DFT results

H-atom loss on electron ionization of gaseous Si3H8 (products: SiH(SiH3)2⁺ + H + 2 e⁻) was studied in B2GP-PLYP-D3(BJ)//ωB97X-D3(BJ) (remark: not checked against measurements), where its thermochemical threshold energy at 0 K equals 10.88 eV.

the gas-phase ion-pair formation e⁻ + Si(tBu)Cl2 → Si(tBu)Cl⁺ + Cl⁻ + e⁻ was studied in CCSD(T)//ωB97X-D3(BJ) (remark: not checked against measurements), where its thermochemical threshold energy at 0 K equals 7.96 eV.